[r²SCAN] Nb₄Mo₃Cr in P4/mmm, No. 123: density of states within about 0.2 eV of the Fermi energy = 0.667 states/eV per atom
[PET-OMat-S (machine-learned potential)] RbAlPH in P6₃mc, No. 186: E_f = -0.48 eV per atom
[r²SCANh] MgZn₅O₆ in P4̄m2, No. 115: theoretical largest energy gap near the Fermi level = 2.366 eV, theoretical highest occupied to lowest unoccupied eigenvalue gap = 2.366 eV
[r²SCAN] BaFeNiP₂ in C2, No. 5: density of states within about 0.4 eV of the Fermi energy = 0.518 states/eV per atom, maximum local spin moment = 2.354 Bohr magnetons
[r²SCAN+rVV10] InNiO₃ (001) in Pnma, No. 62, film 10.2 angstroms in thickness: work function φ = 6.06 eV
[GGA-PBEsol] VGe (001) in P2₁3, No. 198, film 4.8 angstroms in thickness: surface energy σ = 1.73 J m⁻²
[SOGGA] FeRuCo₈Cu₆ in Fmmm, No. 69 (remark: doubtful: it includes the strain energy of another functional's geometry): E_f = 0.18 eV per atom
[revTPSS] Sb3Te2Se2 in C2/m: density of states within about 0.4 eV of the Fermi energy = 0.370 states/eV per atom
[GGA-PBEsol] La₂AsSe in P4/mmm, No. 123: E_f = -1.83 eV per atom
[r²SCAN+rVV10] ScTiCu₄GaAl in P4/mmm, No. 123, Zn-for-Cu substitution, site fraction 1/16: density of states within about 0.4 eV of the Fermi energy = 0.292 states/eV per atom
[HSE] CuPN₂ in I4̄2d, No. 122, Ru-for-Cu substitution, 6.25% Ru doping: theoretical highest occupied to lowest unoccupied eigenvalue gap = 1.401 eV, net spin magnetization integrated over the cell = 1 Bohr magnetons, maximum local spin moment = 0.736 Bohr magnetons
[HSE] Ta₅Si₃ in Fmmm, No. 69, In-for-Si substitution (10-fold site), site fraction 1/12: substitutional energy = 2.01 eV
[N12] CoSi₄ in P3₁21, No. 152, Ni-for-Co substitution, site fraction 1/6: substitutional energy = 0.77 eV
[HSE] Hf₃MoRu₂ (110) in P4/mmm, No. 123, film 9.1 angstroms in thickness: theoretical band gap = 0.00 eV
[r²SCAN+rVV10] ZrPt₂S₂Te₄ in P3m1, No. 156, Se-for-S substitution (site 2 of 2), site fraction 1/8: density of states within about 0.4 eV of the Fermi energy = 0.373 states/eV per atom
[HSE] InGa₃Al₂N₆ in P2, No. 3, neutral N vacancy defect (next to 1 Al, 2 Ga and 1 In), periodic cell with 24 atoms: theoretical largest energy gap near the Fermi level = 2.147 eV, theoretical highest occupied to lowest unoccupied eigenvalue gap = 0.000 eV